| Formula | Case | Method | Remark | C 1s binding energy (referenced to the vacuum level of the adsorbate-free surface, calibrated to one measured line) [eV] |
|---|---|---|---|---|
| hydroxylated monoclinic HfO2(001), with 7.6 bridging OH per nm² | C atom (bonded to O and 2 C, and to O of the surface) of intact adsorbed hexafluoroacetylacetone (enol), coverage 0.95 per nm² | HSE06 ΔSCF on r2SCAN+rVV10 geometries | its lab check passed, but had no case like this; at best metastable, as a reacted form is lower | 294.32 |
| α-cristobalite SiO2(101) surface with 4.9 OCH3 groups per nm² | C atom (in C3H9Si; bonded to 3 H and Si; one of 3 alike) of reacted SiMe3(NMe2) (split into C3H9Si (on O) and C3H9N (with CH3 from the slab, with no bond to the surface)), at a coverage of 0.61/nm² | PBEsol ΔSCF on r2SCAN+rVV10 geometries | its lab check passed, but had no case like this; other products may be lower | 288.71 |
| bare amorphous Al2O3 | C atom (bonded to 3 H and C; one of 2 alike) of intact adsorbed acetylacetone (enol), coverage 0.90 per nm² | PBEsol ΔSCF on r2SCAN+rVV10 geometries | one small patch, and a learned potential made the glass; at best metastable, as a reacted form is lower | 290.80 |
| pristine β-Si3N4(10-10) | C atom (in C3H9Si; bonded to 3 H and Si; C-Si 1.86 Å; one of 2 alike) of reacted SiMe3Cl (split into C3H9Si (on N) and Cl (on Si)), at a coverage of 0.76/nm² | PBEsol ΔSCF on r2SCAN+rVV10 geometries | its lab check passed, but had no case like this; other products may be lower | 288.98 |